Computed values

Cu3Ge (Pm-3m) was studied in HSE06, where its formation energy equals 0.0 eV/atom. Within LAK, orthorhombic Ti3Ru4Pt (Pmmm, no. 47) (remark: doubtful: it includes the strain energy of another functional's geometry) is found to have a formation energy of -0.6 eV/atom. Within MACE-MPA-0 (machine-learned potential), trigonal CsTiO6I (P312, no. 149) is found to have a formation energy of -1.7 eV/atom. Within r2SCAN, monoclinic NaC2N2Br (C2/m, no. 12) is found to have a formation energy of 0.0 eV/atom. Within LAK, monoclinic Cu2ZnGeSe3Te (Cm, no. 8) (remark: doubtful: it includes the strain energy of another functional's geometry) is found to have a formation energy of -0.4 eV/atom. Within PBEsol, CaPd2GeSi (I4mm) is found to have a formation energy of -0.8 eV/atom. Within vdW-DF3-opt2, ScRhPtIn (I-4m2) (remark: doubtful: it includes the strain energy of another functional's geometry) is found to have a formation energy of -0.9 eV/atom. Within HSE06, orthorhombic ordered In0.75Al0.25As (Pmm2, no. 25) is found to have a formation energy of -0.4 eV/atom. Within mBEEF, hexagonal Ti2S (P63/mmc, no. 194) is found to have a formation energy of -1.0 eV/atom. orthorhombic Zr2HgN (Cmcm, no. 63) was studied in PET-OMat-S (machine-learned potential), where its formation energy equals -1.1 eV/atom. cubic Pd2AgSn (Fm-3m, no. 225) was studied in LAK, where its formation energy equals -0.3 eV/atom. Within r2SCAN, Ge3Sn (P3m1) is found to have a formation energy of 0.1 eV/atom. Within r²SCAN-L, tetragonal RuPtNiAl3 (P4mm, no. 99) is found to have a formation energy of -0.8 eV/atom. tetragonal CsKRb2Mg4As4 (I4mm, no. 107) was studied in AM05, where its formation energy equals -0.6 eV/atom. Within SevenNet-0+D3(BJ) (machine-learned potential), triclinic AuGaTe2 (P1, no. 1) is found to have a formation energy of -0.2 eV/atom. HfZr2Se3Te3 (P31m) was studied in PET-OMAD-S (machine-learned potential) (remark: doubtful: it includes the strain energy of another functional's geometry), where its formation energy equals -1.1 eV/atom.